Computed values

## ordered In₀.₂₅Ga₀.₇₅N (Cm)
HSE06 hybrid DFT results
mean atomic volume: 12.3 A^3/atom

## Sc₃AsSe₃ (I4₁32)
r2SCAN meta-GGA results
net magnetic moment μ: 0.00 μB per atom

## Bi₈Se₉ (R3̄m)
r2SCAN+rVV10 results
net magnetic moment μ: 0.00 μB per atom

## HfZr2Si (P42/n), (001) surface
r2SCAN meta-GGA results
work function Φ: 3.82 eV

## Li₉B₁₀C₁₀ (0001) (R3̄m)
r2SCAN+D4 results
work function Φ: 6.20 eV

## Ca₂MgCdS₄ (101̄) (P2/m)
r2SCAN+rVV10 results
surface energy: 0.58 J/m²

## AgHgF3 (R3c)
r2SCAN meta-GGA results
mean atomic volume: 14.6 A^3/atom

## PbTiSnO₆ (P1̄)
r2SCAN+rVV10 results
bulk modulus: 184 GPa

## Dy4O5S (P2/m)
the Wannier-Mott model (on r2SCAN's masses and permittivity) results
remark: by the Wannier-Mott model; 4f levels left out
theoretical excitonic binding energy entering the optical bandgap: 0.27 eV

## HoZnPO (P4/nmm)
r2SCAN meta-GGA results
elastic shear modulus: 42 GPa
modulus of elasticity in tension: 108 GPa

## sodium tetratitanate (Na₂Ti₄O₉) (C2/m)
r2SCAN meta-GGA results
mean atomic volume: 12.1 A^3/atom

## Cs₂SrO₂ (0001) (R3̄m)
r2SCAN meta-GGA results
surface energy: 0.04 J/m²

## GeWO₄ (P2₁/c)
r2SCAN meta-GGA results
elastic shear modulus: 38 GPa
modulus of elasticity in tension: 97 GPa

## CsNbWN4 (R-3m)
r2SCAN+rVV10 results
mass density: 5.08 g cm⁻³
energy relative to competing phases: 41 meV per atom
atomisation energy per atom: 5.82 eV/atom

## La3TaSeS6 (P63)
r2SCAN meta-GGA results
bulk modulus: 56 GPa

## SrCuIn (Pnma)
r2SCAN meta-GGA results
mass density: 5.99 g cm⁻³
energy relative to competing phases: 66 meV per atom
atomisation energy per atom: 3.01 eV/atom
density of states at the Fermi level: 0.34 per eV per atom

## CoSc₉Ga₂Ta₃Nb₉O₄₈ (P2)
r2SCAN meta-GGA results
elastic shear modulus: 74 GPa
modulus of elasticity in tension: 197 GPa

## Na₃TaSe₄ (100) (I4̄3m)
r2SCAN+rVV10 results
surface energy: 0.32 J/m²

## MgNb₂Ir₂Zn₃ (I4̄2d)
r2SCAN meta-GGA results
formation enthalpy: -0.37 eV/atom

## Ta4Ir5Al (P2/m)
r2SCAN meta-GGA results
formation enthalpy: -0.69 eV/atom

## Be₂HfN₂ (R3̄m)
r2SCAN meta-GGA results
net magnetic moment μ: 0.00 μB per atom

## Hg₃Ti₆N₄ (R3̄m)
DFT (PBEsol) results
net magnetic moment μ: 0.00 μB per atom

## Ni5CuB6 (Amm2)
r2SCAN meta-GGA results
theoretical E_gap: 0.00 eV

## Cu4Hf3O8 (R-3m)
r2SCAN meta-GGA results
mass density: 7.32 g cm⁻³
energy relative to competing phases: 196 meV per atom
atomisation energy per atom: 6.13 eV/atom